Computed values

the reaction Ru(PhEt)(chd)* → Ru(cyclo[C(CHCH3)CHCHCHCHCH])(chd)* + H* on Ru(0001) precovered with 7.5 CO per nm², 1.59 nm² cell, PhEt: ethylbenzene, chd: 1,3-cyclohexadiene; harmonic transition-state theory on rev-vdW-DF2 (remark: this method missed its lab check on clean surfaces' barriers; the barrier may be too high, as the path starts above the reactants' lowest state; any barrier to entering the layer is left out; may be too fast, as any rise to the separated fragments isn't counted); log10 of the reaction probability per collision from the gas (300 °C, if the layer doesn't block it): 0.0
the gas-phase ligand exchange NbBr5 + Al(N(CH3)2)3 → Nb(N(CH3)2)Br4 + Al(N(CH3)2)2Br; PBE0-D3(BJ)//ωB97X-D3(BJ) (remark: not checked against measurements); reaction enthalpy at 298 K: -88.8 kJ/mol
gaseous C6F12O, name: perfluoro(2-methyl-3-pentanone); binary-encounter-Bethe (BEB) theory on G0W0 levels//ωB97X-D3(BJ) (remark: not checked against measurements); total electron-impact ionization cross section at 100 eV: 23.0 Å²; total electron-impact ionization cross section at 200 eV: 21.5 Å²; total electron-impact ionization cross section at 500 eV: 14.4 Å²; total electron-impact ionization cross section at 1000 eV: 9.25 Å²
SiH₄ at the Si-terminated (111) surface of CoSi₂ precovered by 3.4 acac per nm², 1.49 nm² cell, acac: acetylacetonate; rev-vdW-DF2 (remark: this method missed its lab check on clean surfaces; the surface itself rearranges; the layer rearranges into a lower form than its reference; the layer has a lower arrangement that the search missed; the clean surface's cell may differ in width); change in adsorption energy from the clean surface (positive if weaker): 0.02 eV
β-Ga2O3 (C2/m), Ti on Ga's site, charge 0, spin 1/2, on the Ga site with 6 O at a mean 2.00 Å, about Cs symmetry, nucleus: Ti with 6 O at 1.96 to 2.14 Å, part of the defect and with the most spin; PBEsol on HSE06 geometries (remark: transition-metal guests' couplings missed their lab check; much of the isotropic part may be the PAW potential's error; the orbital term is left out, and may be large); isotropic ⁴⁷Ti hyperfine coupling a: 18.2 MHz
MoS₂ in the monolayer limit, one impact of a neutral 25 eV Ne atom, incident along the normal, aimed at a point 0.1 Å from the highest Mo atom, on a line that passes 1.77 Å from S at the top and 1.80 Å from S at the top, slab at 0 K, depths below the host's highest atom, negative above it; r2SCAN molecular dynamics (remark: one trajectory, not a mean); distance from the projectile to its nearest atom (at 0.8 fs): 3.24 Å; distance from the projectile to its nearest atom (at 5 fs): 2.72 Å; distance from the projectile to its nearest atom (at 9.3 fs): 2.27 Å; distance from the projectile to its nearest atom (at 13.8 fs): 1.96 Å; distance from the projectile to its nearest atom (at 19.2 fs): 1.72 Å; distance from the projectile to its nearest atom (at 24.5 fs): 1.46 Å
adsorbate-free Ir(111) surface, ordered monolayer of the phosphonic acid C18H39O3P (R-PO(OH)2 → RPO3* + H2, R = octadecyl), 3.93 molecules per nm², 1 per cell; rev-vdW-DF2 (remark: not checked against measurements; a thicker slab probably binds a little more strongly); reaction energy per molecule (from the uncoated surface and the gas, negative if favourable): -2.33 eV; reaction energy per area (from the uncoated surface and the gas, negative if favourable): -9.2 eV/nm²
bare Al(111) slab, Cl atom (in Cl5Si2; bonded to Si; one of 4 alike) of reacted Si2Cl6 (split into Cl5Si2 (on Al) and Cl (on Al)), coverage 0.91 per nm²; r2SCAN on r2SCAN+rVV10 geometries (remark: other products may be lower); Bader charge of Cl (ground state): -0.72 e; range of the initial-state Cl 2p3/2 shifts over the like atoms (highest less lowest): 0.24 eV
In₂O₃ with an amorphous structure, In atom (bonded to 5 O; to 6 O without the defect; 2.66 Å from the defect) at an O vacancy holding one H (charge +1; as H on metal; the missing O was bonded to 4 In; nearest metals In at 1.9 Å, In at 2.2 Å, In at 2.2 Å, In at 2.7 Å and In at 3.4 Å); LAK on r2SCAN geometries (remark: such values missed their lab check, which had only other elements; a learned potential made the glass); quadrupole coupling C_Q of ¹¹⁵In: 158 MHz
indium zinc oxide (amorphous, 1 In per 5 Zn), In atom (bonded to 6 O at 2.06 to 2.31 Å), defect-free, quenched sample 3; r²SCAN (remark: such values missed their lab check, which had only other elements; a learned potential made the glass); quadrupole coupling C_Q of ¹¹⁵In: -257 MHz; field-gradient asymmetry η: 0.40
InAs (001) (beta2(2x4) reconstruction, otherwise clean), reaction H* → H(g) (desorption of a radical) at a surface As atom, a neighbouring As bears nothing, the dimer is a top one, 2.96 nm² cell; r2SCAN+rVV10; length of the As-H bond before it breaks: 1.51 Å
ZrSSe (S-Zr-Se from the bottom) on PtSe₂ bilayer in AbC CbA stacking, sites lettered from the bottom, anions in capitals, strained to a common lattice; optB86b-vdW (remark: not checked against measurements; sensitive to the choice of valence shells); energy relative to AbC AcB stacking: 59.94 meV per unit cell; interlayer spacing between the facing atomic planes: 3.532 Å